Calculated properties

Within VASP (PBEsol, Makov-Payne), AlGaN of 88% aluminum composition grown at 1100 °C and Δμ(N) = −1 eV with 10^17.7 silicon atoms per cm³ is found to have a log10 electron carrier concentration (cm^-3) of 17.49, a log10 of the cation vacancy concentration in cm⁻³, including vacancies in complexes of 12.33 and a supersaturation of the n-type dopant of -0.395 eV.